| compound | case | functional | remark | solute segregation energy to the lowest-energy site from a substitutional site in bulk Mo (negative if bound) [eV] |
|---|---|---|---|---|
| Mn at the bcc Mo Σ17 (530)[001] symmetric tilt grain boundary | solute coverage of one atom per 0.87 nm² | r²SCAN | this method missed its lab check | -0.41 |